First-principles data

| formula | space group | case | theory | remark | enthalpy of formation [eV/atom] | experiment |
|---|---|---|---|---|---|---|
| Ta8Sn | I4/mmm | - | DFT-r2SCAN | - | 0.0 | - |
| Mg2CdY3Cu3 | Amm2 | - | DFT-r2SCAN | - | -0.3 | - |
| Ca2MgSe3 | Immm | - | DFT-r2SCAN | - | -2.0 | - |
| Hf3ZrTi2S4Se8 | P1 | - | DFT-r2SCAN | doubtful: it includes the strain energy of another functional's geometry | -1.5 | - |
| Ta2CrS5Se | Cm | isolated sheet, 1 monolayer | DFT-r2SCAN | doubtful: it includes the strain energy of another functional's geometry | -1.0 | - |
| Ge2O3 | R-3 | - | MACE-MPA-0 (machine-learned potential) | doubtful: it includes the strain energy of another functional's geometry | -1.6 | - |
| Zn3CdS4 | Pm | - | SCAN+rVV10 | doubtful: it includes the strain energy of another functional's geometry | -0.9 | - |
| Nb2CSb | R-3m | - | DFT-PBEsol | - | -0.5 | - |
| Ti3Bi | I4/mcm | - | PET-OMAD-S (machine-learned potential) | - | -0.2 | - |
| Pt4Ag | R-3m | - | DFT-PBEsol | - | 0.0 | - |
| Nb5Se2 | I4/mmm | isolated sheet, 1 monolayer | rVV10 | - | -0.3 | - |
| Ag2CdGeSeTe3 | Ama2 | - | MS1 | doubtful: it includes the strain energy of another functional's geometry | -0.2 | - |
| MnNiGe | Pnma | - | PET-OMat-S (machine-learned potential) | - | -0.3 | - |
| NiAg8 | I4/mmm | - | BEEF-vdW | doubtful: it includes the strain energy of another functional's geometry | 0.1 | - |
| Ba2Zn6In | P-3m1 | - | DFT (LDA) | - | -0.1 | - |
| V4C3Si | P6_3/mmc | - | optB88-vdW | doubtful: it includes the strain energy of another functional's geometry | -0.6 | - |
| SrPbSe2 | R-3m | - | DFT-PBEsol | - | -1.3 | - |
| Mg2HgTe3 | Cc | - | DFT-PBEsol | - | -0.6 | - |
| Hf4ZnAlN2 | P-6m2 | - | r²SCAN+SOC | doubtful: it includes the strain energy of another functional's geometry | -1.1 | - |
| CsAuClF2 | C2/m | - | DFT-r2SCAN | - | -1.7 | - |
| AgHg2InSe4 | I-42m | - | mBEEF | - | -0.3 | - |
| Mn2FeB2 | P4/mbm | - | BEEF-vdW | doubtful: it includes the strain energy of another functional's geometry | -0.4 | - |
| YF3 | P-3c1 | - | DFT (LDA) | doubtful: it includes the strain energy of another functional's geometry | -4.4 | YF3 (Pnma): formation enthalpy = -1718.8 kJ/mol (298 K) |
| Mn2ReCdGe2 | Cccm | - | r²SCAN+rVV10 | - | 0.1 | - |
| RuZnO4 | P2/c | - | SevenNet-0 (machine-learned potential) | - | -1.0 | - |
| Mg8HfZr3Pb4 | I4/mmm | - | PET-MAD-S 1.6 (machine-learned potential) | - | -0.1 | - |
| Lu4Te3O4 | C2/m | - | DFT (LDA) | doubtful: it includes the strain energy of another functional's geometry | -2.7 | - |
| ScMoB2 | Amm2 | - | DFT-r2SCAN | - | -0.6 | - |
| SrPuO4 | R-3m | - | MACE-MPA-0 (machine-learned potential) | - | -2.9 | - |
| YAuSi | Pnma | - | SevenNet-0 (machine-learned potential) | - | -0.9 | - |
| Hf2ZrFe6Al3 | Immm | - | optB88-vdW | doubtful: it includes the strain energy of another functional's geometry | -0.4 | - |
| InRhF6 | C2/m | - | r²SCAN-L | doubtful: it includes the strain energy of another functional's geometry | -2.1 | - |